hafnium germanate [Cmmm], (1 0 0) facet, 13.0 Å film by MACE-MPA-0 (machine-learned potential) => surface energy γ 0.66 J m-2
Pd4TeSe7 [P3m1] by PET-OMAD-S (machine-learned potential) => G_Hill 21.11 GPa, Young's modulus (Voigt–Reuss–Hill average) 57.65 GPa, ω_max(Γ) of the simulation cell 221.3 cm^-1, mixing energy relative to PdTe2 and PdSe2 in the P-3m1 structure 2.489 meV atom⁻¹, Poisson's ratio (Voigt–Reuss–Hill average) 0.365, longitudinal sound velocity v_l (polycrystalline) 3.576 km/s